Calculated properties

Task: estimate the HSE result for ordered PbS0.8Se0.2 in I4/mmm.
Answer: CBM effective mass 0.17 m_e

Q: What does DFT-LDA give for ordered Si0.75Ge0.25S in Cm?
A: The largest normal-mode wavenumber at the simulation cell's Brillouin-zone center is 578.9 1/cm and the mixing energy relative to SiS and GeS in the Cmc21 structure is 2.652 meV per atom.